When bis(ethylcyclopentadienyl)ruthenium adsorbed on a full inhibitor layer of (dimethylamino)trimethylsilane (bound by SiMe3(NMe2) + H* → SiC3H9* + C2H7N; 3.1 per nm²), less one molecule per cell, on OH-covered m-HfO2(-111) (terminal hydroxyls: 2.3 nm⁻², bridging hydroxyls: 2.3 nm⁻²) (supercell area 1.31 nm², p_gas = 10 Pa) is calculated with transition-state theory on r²SCAN+rVV10 (remark: not checked against measurements; the reference layer relaxed to a lower form; with estimated vibrations), the log10 of the equilibrium fractional coverage by the intact molecule, ignoring reactions (250 °C) is -8.4.
We ran optB88-vdW//r²SCAN+rVV10 on the reaction Hf(MeCp)2Me2 → Hf(MeCp)Me2* + MeCp* (Hf(MeCp)2Me2 = dimethylbis(methylcyclopentadienyl)hafnium) on clean TiN(100) (surface cell area 1.78 nm²) (remark: r2SCAN+rVV10 missed its lab check on barriers) and found that its activation barrier (from the adsorbed state) is 1.39 eV and its transition-state energy (relative to the separated reactants) is 0.18 eV.
When the reaction Hf(NMe2)4 → Hf(NMe2)3* + NMe2* (Hf(NMe2)4 = tetrakis(dimethylamido)hafnium) at a full inhibitor layer of octylphosphonic acid (bound by OctPO3H2 → PC8H18O3* + ½ H2; 5.7 per nm²), less one molecule per cell, on bare Ru(0001) slab (surface cell area 1.57 nm²) is calculated with rev-vdW-DF2//r²SCAN+rVV10 (remark: not checked against measurements; a surface atom is drawn up, over an unknown barrier; from a constrained structure, not a true saddle; the reference layer relaxed to a lower form), the transition-state energy (relative to the separated reactants) is 8.34 eV, the activation barrier (from the adsorbed state) is 8.96 eV and the shift of the transition-state energy by the inhibitor (inhibited less uninhibited surface, each at its best site) is 10.90 eV.
We ran transition-state theory on HSE06-D3(BJ)//r²SCAN+rVV10 on tetrakis(dimethylamido)hafnium adsorbed on a full inhibitor layer of pinacolborane (bound by HBpin + H* → BC6H12O2* + H2; 1.7 per nm²) on amorphous Si3N4 with 4.3 NH2 and 4.3 NH per nm² (1.16 nm² cell, gas at 10 Pa) (remark: not checked against measurements; one patch of a glass that a learned potential made; the slab has a lower form; with estimated vibrations) and found that its log10 of the equilibrium fractional coverage by the intact molecule, ignoring reactions (250 °C) is -7.5.
When the reaction [C8H18O3P]* + HfCl4 → Cl* + [C8H18O3P]HfCl3* at a full inhibitor layer of octylphosphonic acid (bound by OctPO3H2 → PC8H18O3* + ½ H2; 5.4 per nm²) on bare Cu(111) slab (surface cell area 1.48 nm²) is calculated with optB88-vdW//r²SCAN+rVV10 (remark: not checked against measurements), the reaction energy (from the separated reactants to the adsorbed products) is 1.33 eV.
We ran r²SCAN+rVV10 on MoO2Br2 adsorbed on a full inhibitor layer of bis(dimethylamino)dimethylsilane (bound by SiMe2(NMe2)2 → SiC4H12N* + C2H6N*; 1.3 per nm²) on bare W(110) slab (surface cell area 1.48 nm²) and found that its shortest distance from the molecule's O to the surface's W is 2.10 Å, its height of the precursor's Mo above the undisturbed layer's top heavy atom is -0.1 Å and its net Bader charge of the adsorbed molecule is -1.27 e.
When the reaction Ru(cymene)(chd) → Ru(chd)* + cymene* (Ru(cymene)(chd) = (1,3-cyclohexadiene)(p-cymene)ruthenium) on bare Mo(110) slab (surface cell area 1.12 nm²) is calculated with r²SCAN+rVV10 (remark: crowded by its periodic images), the Ru-C distance at the transition state (a bond that the reaction breaks, shortest of 6) is 2.72 Å, the Ru-C distance at the transition state (a bond that the reaction breaks, longest of 6) is 4.44 Å and the lower bound on the transition state's imaginary frequency is 69 cm-1.
We ran transition-state theory on ωB97M-V//r²SCAN+rVV10 on the reaction O-H* + Ta(NtBu)(NMe2)3 → O-Ta(NHtBu)(NMe2)3* (Ta(NtBu)(NMe2)3 = (tert-butylimido)tris(dimethylamido)tantalum) at a full inhibitor layer of (dimethylamino)trimethylsilane (bound by SiMe3(NMe2) + H* → SiC3H9* + C2H7N; 2.8 per nm²) on amorphous SiO2 with 4.1 OH/nm² (supercell area 1.45 nm², p_gas = 10 Pa) (remark: not checked against measurements; one patch of a glass that a learned potential made; the slab has a lower form; with estimated vibrations) and found that its log10 of the rate constant of the reaction from the adsorbed state in s⁻¹ (250 °C) is -9.5.
When tetrakis(dimethylamido)hafnium adsorbed on a full inhibitor layer of 3-hexyne (bound by hexyne + H* → C6H11*; 2.8 per nm²) on wurtzite CoO(0001) with 5.7 bridging OH per nm² (a model of cobalt's native oxide) (1.40 nm² cell) is calculated with r²SCAN+rVV10, the shortest distance from the molecule's H to an inhibitor's H is 2.15 Å, the height of the precursor's Hf above the undisturbed layer's top heavy atom is 2.8 Å and the net Bader charge of the adsorbed molecule is 0.01 e.
When the reaction O-H* + Hf(NMe2)4 → O-Hf(NMe2)3* + HNMe2 (Hf(NMe2)4 = tetrakis(dimethylamido)hafnium) at a full inhibitor layer of bis(dimethylamino)dimethylsilane (bound by SiMe2(NMe2)2 + H* → SiC4H12N* + C2H7N; 2.0 per nm²), less one molecule per cell, on amorphous MoO3 with 4.1 OH per nm² (a model of molybdenum's native oxide) (1.46 nm² cell) is calculated with HSE06-D3(BJ)//r²SCAN+rVV10 (remark: not checked against measurements; its electronic state is in doubt; one patch of a glass that a learned potential made), the reaction energy (from the separated reactants to the adsorbed products) is -3.05 eV and the reaction energy (from the separated reactants to the separated products) is -1.91 eV.
When H2 adsorbed on amorphous TiO2 with 4.1 OH per nm², carrying the product of O-H* + Ru(acac)3 → O-Ru(acac)2* + Hacac (surface cell area 1.46 nm²) is calculated with r²SCAN+rVV10 (remark: one patch of a glass that a learned potential made; the precursor's own reaction is doubtful), the change in the cell's dipole moment on adsorption (positive if its positive end points outward) is 0.02 e Å, the zero-point correction to the adsorption energy is 0.09 eV and the harmonic entropy of adsorption (250 °C, 1 bar) is -95 J/(mol K).